Computed values

crystal	space group	functional	interband part of Im ε(ω) at a photon energy of 3 eV	interband part of Im ε(ω) at a photon energy of 5 eV
LaYCu4Sn4	P4mm, tetragonal	r²SCAN	14	7.8
Ni4Zn3Al	P4/mmm	r²SCAN	7.0	8.0